First-principles data

am-InGaZnO₄, O atom (bonded to 1 In, 1 Ga and 1 Zn; 2.82 Å from the defect) at interstitial H (charge -1; as a hydroxyl; nearest metals Ga at 2.4 Å, Ga at 2.4 Å, Zn at 2.6 Å, Zn at 3.1 Å and Zn at 3.1 Å) | LAK on r2SCAN geometries (remark: such values missed their lab check; a learned potential made the glass; metals trap two of the electrons, and in HSE06 such forms are almost never as stable as charge +1; includes a lasting rearrangement of the glass; the sign means little, as η is near 1) | C_Q(¹⁷O) 3.75 MHz